LaLiF4 (space group P4/mmm, No. 123) was studied in PET-MAD-S 1.6 (machine-learned potential) (remark: doubtful: the cell is unstable against strain in DFT), where its elastic stiffness coefficient c11 equals 131.8 GPa, its elastic stiffness coefficient c12 equals 47.02 GPa, its elastic stiffness coefficient c13 equals 20.99 GPa, its elastic stiffness coefficient c33 equals 128.9 GPa and its elastic stiffness coefficient c44 equals -483.9 GPa.